- CdHgSTe in R3m, (11-20) surface, 6.7 Å film: DFT-PBE surface energy γ 0.2 J/m²